Simulation summary

CaAg3Al5 (space group Cmcm, orthorhombic) by DFT-r2SCAN → CIELAB lightness L* 84, redness (a*) 1, yellowness (b*) -1, chroma in the CIE L*a*b* colour space 1
Zr3NiRhAuZn3 (space group P-6, hexagonal) by DFT-r2SCAN → formation enthalpy -0.56 eV/atom
Nb12RhPt3 (space group Pmmm, orthorhombic) by DFT-r2SCAN → elastic stiffness C44 67.5 GPa, elastic stiffness C55 68.0 GPa, elastic stiffness C66 67.9 GPa
Cu4Au5Zn (space group P4/mmm) by DFT-r2SCAN → 400–700 nm absorption cross section per volume of a sphere in water in the small-particle limit 29 μm²/μm³, 700–1350 nm absorption cross section per volume of a sphere in water in the small-particle limit 0.90 μm²/μm³
LaAu3Si2 (space group C2/m) by DFT-r2SCAN → Re(ε) at 633 nm 0.48, Im(ε) at 633 nm 19
Hf9Mo4P (space group P63/mmc) by DFT-r2SCAN → calculated energy band gap 0.00 eV
Ni2GeTe (space group Pmmn, orthorhombic) by DFT-r2SCAN → ρλ along the worst axis 13.1 ×10⁻¹⁶ Ω m²
Y3NpS4 (space group R-3m, rhombohedral) by DFT-r2SCAN → average volume per atom 21.4 A^3/atom
CoNb2O6 (space group Pbcn) by r²SCAN+U → Co 3d orbital occupancy per atom 7.1, centroid of the occupied Co 3d PDOS (E_VBM = 0) -2.42 eV, Nb 4d orbital occupancy per atom 2.5, centroid of the occupied Nb 4d PDOS (E_VBM = 0) -4.35 eV, O 2p orbital occupancy per atom 4.9, centroid of the occupied O 2p PDOS (E_VBM = 0) -3.19 eV
EuBi2O4Br (space group P4/mmm, tetragonal) by DFT-r2SCAN → magnitude of CQ(O) 4.10 MHz, highest ν_NQR(O) 1.11 MHz, bromine electric field gradient (Vzz) 2.95 ×10²¹ V/m², Br-site field-gradient asymmetry parameter 0.00, magnitude of CQ(Br) 22.0 MHz, highest ν_NQR(Br) 11.0 MHz
SrMgAu2Ge2 (space group P-3m1, trigonal) by DFT-r2SCAN → density of states at the Fermi level 0.35 per eV per atom
CsYP2Se5S2 (space group C2, monoclinic) by DFT-HSE06 → calculated energy band gap 2.36 eV
TlTa(PO4)2 (space group P-3m1, trigonal) by DFT-r2SCAN → Bader volume averaged over Tl sites 31.9 Å^3, Bader volume averaged over Ta sites 8.8 Å^3, Bader volume averaged over P sites 2.9 Å^3, Bader volume averaged over O sites 16.8 Å^3
Sm3NiSi2 (space group Pnma, orthorhombic) by DFT-r2SCAN → elastic stiffness C44 58.3 GPa, elastic stiffness C55 42.2 GPa, elastic stiffness C66 51.7 GPa
ZrTiC (space group C2/m, monoclinic) by DFT-r2SCAN → CIELAB lightness L* 71, redness (a*) 2, yellowness (b*) 5, chroma in the CIE L*a*b* colour space 6
Zr2Fe3Ru (space group P6_3/mmc, hexagonal) by DFT-r2SCAN → Zr magnetic moment -0.55 μB, Fe magnetic moment 2.64 μB, Ru magnetic moment 0.53 μB
CsNaZrSe3 (space group Cmcm, orthorhombic) by r²SCAN+rVV10 → cesium electric field gradient (Vzz) 8.03 ×10²¹ V/m², Cs-site field-gradient asymmetry parameter 0.24, magnitude of CQ(Cs) 0.666 MHz, highest ν_NQR(Cs) 0.142 MHz, sodium electric field gradient (Vzz) 0.24 ×10²¹ V/m², Na-site field-gradient asymmetry parameter 0.47
Sc2Zn3Ga4 (space group Cmce, orthorhombic) by DFT-r2SCAN → Sc 3d orbital occupancy per atom 2.0, mean energy of the filled scandium 3d states measured from the Fermi level -1.68 eV, Zn 3d orbital occupancy per atom 9.9, mean energy of the filled zinc 3d states measured from the Fermi level -7.91 eV, Ga 4s orbital occupancy per atom 1.3, mean energy of the filled gallium 4s states measured from the Fermi level -6.73 eV
C13H16I2N4O (space group P-1, triclinic) by r²SCAN+rVV10 → effective hole mass along the crystallographic c axis 2.3 mₑ, effective mass of holes in a direction inclined at 17° to [110] 20 mₑ
Sc4IrZn (space group F-43m) by DFT-r2SCAN → Sc 3d projected DOS at the Fermi level (states/eV per Sc atom) 1.03, Ir 5d projected DOS at the Fermi level (states/eV per Ir atom) 0.13, Zn 3d projected DOS at the Fermi level (states/eV per Zn atom) 0.016
Th4Sb2AsP (space group P2/m, monoclinic) by r²SCAN+rVV10 → reflectance dip wavelength 620 nm, reflectivity at the bottom of the spectral dip 27 %
BaMnF5 (space group P2_12_12_1, orthorhombic) by DFT-HSE06 → calculated energy band gap 3.74 eV
Pd4Si (space group P4/nbm) by DFT-r2SCAN → ρλ along the worst axis 12.5 ×10⁻¹⁶ Ω m²
CuAgAl2 (space group Cmcm) by DFT-r2SCAN → Cu 3d projected DOS at the Fermi level (states/eV per Cu atom) 0.085, Ag 4d projected DOS at the Fermi level (states/eV per Ag atom) 0.063, Al 3p projected DOS at the Fermi level (states/eV per Al atom) 0.18